First-principles data

| Crystal | Space group | System | Theory | Result |
|---|---|---|---|---|
| Fe2Co | I4/mmm | - | r2SCAN+rVV10 | density of electronic states g(E) within roughly 0.2 eV on either side of the Fermi level 0.350 states/eV per atom; average Fermi velocity 6.038 10⁵ m/s; DOS spin polarization near EF -19.75 %; maximum atom-resolved spin moment 2.926 μ_B |
| TaPt | Pmma | +2% uniaxial strain along [001] | DFT-HSE06 | density of electronic states g(E) within roughly 0.2 eV on either side of the Fermi level 0.633 states/eV per atom; average Fermi velocity 4.677 10⁵ m/s; strain energy 7.266 meV atom⁻¹; stress along the uniaxial loading direction (positive for tension) 6.833 GPa |